First-principles data

Crystal, Symmetry, Functional, Result
CuLiO2, C2/m, HSE, calculated band gap 2.3 eV
thortveitite-type Mn2P2O7, C2/m, PBEsol+U+V (U and V by linear response), maximum atomic moment m_max within PBEsol+U+V 4.25 Bohr magnetons